{"formula": "configuration 354751 of monolayer MoS2 with 2 molybdenum and 1 palladium atoms introduced", "xc": "PBEsol", "E − E_start [eV]": -3.05}